Simulation summary

amorphous InGaZnO4, Zn atom (bonded to 5 O; 3.82 Å from the defect) at an O vacancy holding one H (charge +1; as H on metal; the missing O was bonded to 3 In and 1 Ga; nearest metals In at 1.9 Å, In at 2.1 Å, Ga at 2.4 Å, In at 2.4 Å and Ga at 3.3 Å)
functional: r2SCAN
remark: such values missed their lab check; a learned potential made the glass; includes a lasting rearrangement of the glass
⁶⁷Zn NMR quadrupolar coupling parameter C_Q: -13.3 MHz
electric-field-gradient (EFG) asymmetry η: 0.70